compound, system, functional, remark, result
the reaction H2O* → OH* + H* on Rh(211) precovered with 1.7 (Cp) per nm², 1.78 nm² cell, harmonic transition-state theory on rev-vdW-DF2, this method missed its lab check on clean surfaces' barriers; the search may have missed a lower arrangement of the layer, "log10 of the forward rate constant in s⁻¹ (200 °C) 6.6; log10 of the forward rate constant in s⁻¹ (300 °C) 7.6; log10 of the forward rate constant in s⁻¹ (400 °C) 8.3; log10 of the backward rate constant in s⁻¹ (300 °C, per site at unit coverages) 3.0"
reaction MoCp(CO)2(NO)* → Mo(cyclo[CCHCHCHCH])(CO)2(NO)* + H* on Mo(110) precovered with 4.6 NH per nm², in-plane cell area 1.75 nm², harmonic transition-state theory on r²SCAN+rVV10//rev-vdW-DF2, "the same calculation in rev-vdW-DF2 missed its lab check on clean surfaces' barriers; an adsorbed state may be short-lived; the barrier may be far too high, as the path may not begin at the reactant's lowest pose; may be too fast, as any rise to the separated fragments isn't counted", log10 of the forward rate constant in s⁻¹ (200 °C) 0.5; log10 of the forward rate constant in s⁻¹ (300 °C) 2.8; log10 of the forward rate constant in s⁻¹ (400 °C) 4.4
the reaction Al(C2H5)3* → Al(C2H5)2* + C2H5* on Al-terminated Al3Ti(110) precovered with 10.0 Cl per nm², 1.4 nm² cell, harmonic transition-state theory on RPBE//rev-vdW-DF2, "the surface itself rearranges; the layer has a lower arrangement that the search missed; may include a further rebuilding of the surface; no saddle was found on the path; may be too fast, as any rise to the separated fragments isn't counted; the reactant is unbound in this method, so this means little", log10 of the forward rate constant in s⁻¹ (200 °C) 10.1; log10 of the forward rate constant in s⁻¹ (300 °C) 11.0; log10 of the forward rate constant in s⁻¹ (400 °C) 11.6
reaction HI* + O* → OH* + I* on Al-terminated D023-ZrAl3(110), -, harmonic transition-state theory on RPBE//rev-vdW-DF2, no saddle was found on the path, "log10 of the forward rate constant in s⁻¹ (200 °C, per site at unit coverages) 12.3; log10 of the forward rate constant in s⁻¹ (300 °C, per site at unit coverages) 12.5; log10 of the forward rate constant in s⁻¹ (400 °C, per site at unit coverages) 12.6; log10 of the backward rate constant in s⁻¹ (300 °C, per site at unit coverages) 0.7"
the reaction Ni(CH2CHCH2)(Cp)* → Ni(CH2CHCH2)* + (Cp)* on Al/Ni-terminated NiAl(110) precovered with 12.8 Al per nm², 0.94 nm² cell, harmonic transition-state theory on RPBE//rev-vdW-DF2, "the surface itself rearranges; the barrier may be far too high, as the path may not begin at the reactant's lowest pose; the saddle has no imaginary mode on a rigid slab; DFT didn't follow the whole path", "log10 of the forward rate constant in s⁻¹ (200 °C) 2.2; log10 of the forward rate constant in s⁻¹ (300 °C) 3.9; log10 of the forward rate constant in s⁻¹ (400 °C) 5.1; log10 of the backward rate constant in s⁻¹ (300 °C, per site at unit coverages) -11.6"
the reaction Ir(Me-amd)(CO)2* → Ir(CH3NC(CH3)NCH2)(CO)2* + H* on Ir(111) precovered with 5.6 CO per nm², "1.61 nm² cell, Me-amd: N,N'-dimethylacetamidinate", harmonic transition-state theory on optB88-vdW//rev-vdW-DF2, "the same calculation in rev-vdW-DF2 missed its lab check on clean surfaces' barriers; may be too fast, as any rise to the separated fragments isn't counted", log10 of the forward rate constant in s⁻¹ (200 °C) 2.3; log10 of the forward rate constant in s⁻¹ (300 °C) 3.8; log10 of the forward rate constant in s⁻¹ (400 °C) 4.9
CH3OH* → CH3O* + H* on Ru(0001) at a DMPD precoverage of 1.3 nm⁻², "1.59 nm² cell, dmpd: 2,4-dimethylpentadienyl", harmonic transition-state theory on r²SCAN+rVV10//rev-vdW-DF2, the same calculation in rev-vdW-DF2 missed its lab check on clean surfaces' barriers, "log10 of the forward rate constant in s⁻¹ (200 °C) 7.7; log10 of the forward rate constant in s⁻¹ (300 °C) 8.6; log10 of the forward rate constant in s⁻¹ (400 °C) 9.2; log10 of the backward rate constant in s⁻¹ (300 °C, per site at unit coverages) 2.1"
the reaction Al(CH3)Cl2* → Al(CH3)Cl* + Cl* on Al/Ru-terminated RuAl(110), -, harmonic transition-state theory on rev-vdW-DF2, this method missed its lab check on barriers, "log10 of the forward rate constant in s⁻¹ (200 °C) 11.4; log10 of the forward rate constant in s⁻¹ (300 °C) 11.6; log10 of the forward rate constant in s⁻¹ (400 °C) 11.7; log10 of the backward rate constant in s⁻¹ (300 °C, per site at unit coverages) 10.9; log10 of the reaction probability per collision from the gas (300 °C) 0.0"